First-principles data

orthorhombic AlY2Sb (space group #38) / r2SCAN+rVV10 / electrons per atom (filled shells, Y 4d): 2.2 / band centre from the Fermi level (filled shells, Y 4d): -1.90 eV / electrons per atom (filled shells, Al 3p): 2.3 / band centre from the Fermi level (filled shells, Al 3p): -2.30 eV / electrons per atom (filled shells, Sb 5s): 1.4 / band centre from the Fermi level (filled shells, Sb 5s): -10.37 eV
tetragonal AlCa2Ba (space group #99) / r2SCAN / mean Bader charge (Ba): 0.87 e / mean Bader charge (Ca): 0.49 e / mean Bader charge (Al): -1.85 e
tetragonal Mg4Sr2Ge3Si (space group #115) / r2SCAN / interband ε2 (3 eV): 21 / interband ε2 (5 eV): 6.1
Li12Mo5O17 (space group P-1) / r2SCAN+U / energy of formation: -2.17 eV/atom
HfMn2Co9 (space group R-3m) / r2SCAN / energy of formation: -0.10 eV/atom
hexagonal BiAm3 (space group #194) / r2SCAN+rVV10 / energy of formation: -0.57 eV/atom
rhombohedral InLaSe2 (space group #166) / r2SCAN+rVV10 / nearest neighbours (La–Se): 3.01 Å / nearest neighbours (In–Se): 3.30 Å
tetragonal Os2SmSi2 (space group #139) / r2SCAN / mean interband ε2 from 800 to 2500 nm: 23
rhombohedral Al8Ca3Ba (space group #160) / r2SCAN / interband ε2 (0.5 eV): 93 / interband ε2 (0.75 eV): 47 / interband ε2 (1 eV): 29 / interband ε2 (1.25 eV): 19 / interband ε2 (1.5 eV): 27 / interband ε2 (2 eV): 17
KMgInP2 (space group C2/m) / r2SCAN+rVV10 / mean electron mass: 0.22 m_e
tetragonal Ir4Ni (space group #87) / r2SCAN / mean spins with what they induce (Ni): 1.21 μB
monoclinic PtNa2H8 (space group #12) / r2SCAN / electron mass (along c): 0.33 m_e / electron mass (along b): 0.35 m_e / electron mass (normal to the bc plane): 13 m_e
HfTi2Ni2Pd2As4 (space group Pm) / r2SCAN / volume: 16.1 Å³/atom
hexagonal Ga2Fe3La (space group #191) / r2SCAN / net moment: 0.00 μB/atom
monoclinic InAg3Br2Cl6 (space group #12) / r2SCAN+rVV10 / energy of formation: -0.81 eV/atom
tetragonal AlPd5Mg (space group #123) / r2SCAN / mean Bader charge (Mg): 1.61 e / mean Bader charge (Pd): -0.72 e / mean Bader charge (Al): 1.99 e
monoclinic MoCuBa2O6 (space group #12) / r2SCAN / bulk modulus: 109 GPa
monoclinic BiMnO5P (space group #14) / HSE06 / calculated band gap: 4.14 eV
La2Rh5Ga2Sn (space group P4/mbm) / r2SCAN / unscreened plasma energy of free electrons: 3.21 eV / least unscreened plasma energy over polarisations: 2.33 eV / lowest plasmon: 12.17 eV / sunlight absorbed by an opaque piece: 47 % / daylight through a 10 nm film: 26 % / width of hyperbolic range: 0.00 eV
monoclinic USc2K2Se6 (space group #12) / r2SCAN+rVV10 / nearest neighbours (Sc–Se): 2.72 Å / nearest neighbours (U–Se): 2.82 Å / nearest neighbours (K–Se): 3.24 Å
rhombohedral Ce3CaK4S8 (space group #166) / r2SCAN+rVV10 / site moments (Ce): 0.71 μB
tetragonal RhNi2Sb (space group #123) / HSE06 / calculated band gap: 0.00 eV
TiTaIrPt (space group I-4m2) / r2SCAN / plasma frequency: 4.92 eV / rms Fermi velocity: 4.26 ×10⁵ m/s / resistivity times mean free path: 9.71 ×10⁻¹⁶ Ω m² / lowest plasma frequency: 4.41 eV / highest plasma frequency: 5.16 eV / resistivity times mean free path along best axis: 8.82 ×10⁻¹⁶ Ω m²
cubic RuMnVSi (space group #216) / r2SCAN / volume: 12.0 Å³/atom